First-principles data

At the HSE level, an O vacancy holding one H in amorphous In-Zn oxide (In:Zn = 1:3) (remark: a learned potential made the glass; not checked against measurements; the RPA puts such levels lower in energy; some of its traps are shallow in r2SCAN, and may ionise in a larger cell) shows a standard deviation of the ε(+1/-1) transition level across defect sites of 0.26 eV and a site-to-site variation (standard deviation) of the +1/-1 level, after any energetically favourable hop at each charge of 0.26 eV.
According to r²SCAN on HSE06 geometries, S substituting for O (S_O) in InGaZnO₄ (indium gallium zinc oxide) (space group P2/m) (Ga and Zn ordered in rows, charge +3, spin 1/2, on the O site with 3 In and 1 Zn at a mean 2.12 Å, about C1 symmetry, nucleus: Zn with 3 O at 1.85 to 1.99 Å and 1 S at 2.37 Å, 2.37 Å from the atom with the most spin) (remark: this charge is never the stable one) has a Voronoi atomic spin population ρ of 0.037 electrons.
At the r²SCAN+rVV10 level, a short-circuited TaN(111)/Zn₀.₆₇Mg₀.₃₃O(0001)/TaN(111) capacitor with a wurtzite film and N-terminated electrodes (thickness 8 cation layers, zigzag-chain ordering of the minority cation, B1-TaN strained to the film's in-plane lattice, single domain, abrupt interfaces, P pointing from the first layer to the last) (remark: not checked against measurements; an electrode reconstructed) shows a mean QTAIM charge of the cations in cation plane 7 of 1.41 e and a mean QTAIM charge of the cations in cation plane 8 of 1.39 e.
At the LAK on r²SCAN geometries level, an O atom (bonded to 1 In, 1 Ga and 2 Zn; 3.37 Å from the defect) at interstitial H (charge -1; as a hydroxyl; nearest metals In at 2.5 Å, In at 2.6 Å, In at 2.8 Å, Zn at 2.8 Å and Ga at 3.0 Å) in amorphous oxide with a metal composition of In:Ga:Zn = 1:1:2 (remark: such values missed their lab check; a learned potential made the glass; metals trap two of the electrons, and in HSE06 such forms are almost never as stable as charge +1; includes a lasting rearrangement of the glass) shows a nuclear quadrupole coupling constant C_Q of ¹⁷O of 3.16 MHz.